Calculated properties

[r2SCAN+rVV10] BiIn3Te4 in I4/mmm, (105) surface: surface energy = 0.41 J/m²
[DFT-HSE06] tetragonal AlAs4CuGe2 in I-4: formation energy = -0.21 eV per atom
[DFT-r2SCAN] cubic CInTa3Zn2 in Fd-3m: shear modulus = 104 GPa, Young's modulus = 263 GPa
[linear response in r2SCAN] rhombohedral ordered Ga0.4Al0.6 in R-3m, spin-orbit: if heavy: electron-phonon coupling λ = 0.61
[Meep, on r2SCAN] TiMo3N4 in Fmm2: wire-grid transmittance at 365 nm = 58 %
[perturbation theory (r2SCAN)] tetragonal Ga2Te5 in P4/nnc, temperature: 600, bands: hse06, carriers: holes, doping: 19: electronic permittivity, as AMSET was given it = 13.2
[phonons at Γ and the response to a field (r2SCAN)] monoclinic Ga3PTe3 in Cc, temperature: 900, bands: hse06, carriers: holes, doping: 19: static permittivity, as AMSET was given it = 13.4, polar phonon's effective energy = 21 meV
[DFT-HSE06] tetragonal Bi2O9SrTa2: calculated least direct gap = 4.12 eV [experiment: Bi2O9SrTa2 (Cmc21): band gap = 3.94 eV (photoconductivity)]
[DFT-HSE06] Y3SbTe6 in C2/m: calculated least direct gap = 1.99 eV, calculated band gap with spin-orbit coupling = 1.48 eV
[DFT-r2SCAN] Ag2NbSbO6 in R3, (0001) surface: surface energy = 0.39 J/m²
[DFT-r2SCAN] monoclinic Cd3O8V2 in P21/c: shear modulus = 25 GPa, Young's modulus = 66 GPa
[r2SCAN+rVV10] orthorhombic Bi12O26Se2Te5Y2 in Fmm2: net magnetic moment = 0.00 μB per atom
[DFT-r2SCAN] cubic Ca3OZn in Pm-3m, (211)-oriented surface: work function = 2.79 eV
[r2SCAN with the gap of HSE06, with independent particles] rhombohedral Ag3Cl2S2Y in R-3m: film's extinction coefficient k at 193 nm = 1.46, film's refractive index n at 193 nm = 2.44
[DFT-PBEsol] tetragonal Al2BaGe2 in I4/mmm, (105)-oriented surface: surface energy = 0.65 J/m²
[Boltzmann equation in the hybrid HSE06, with In's mass set to 45] trigonal ordered In0.5Al0.5F3 in P312, temperature: 300, mass of: In, mass: 45.0: mean lattice thermal conductivity at 300 K by the Boltzmann equation in HSE06, with one element's mass changed = 10.64 W/(m K), lattice thermal conductivity in its best direction at 300 K by the Boltzmann equation in HSE06, with one element's mass changed = 14.59 W/(m K), lattice thermal conductivity in its worst direction at 300 K by the Boltzmann equation in HSE06, with one element's mass changed = 8.67 W/(m K), ratio of the best direction's lattice thermal conductivity to the worst's at 300 K by the Boltzmann equation in HSE06, with one element's mass changed = 1.68, mean lattice thermal conductivity with one isotope of each element at 300 K by the Boltzmann equation in HSE06, with one element's mass changed = 10.64 W/(m K), mean width of the phonons, as a share of their frequency, at 300 K by the Boltzmann equation in HSE06, with one element's mass changed = 1.61 %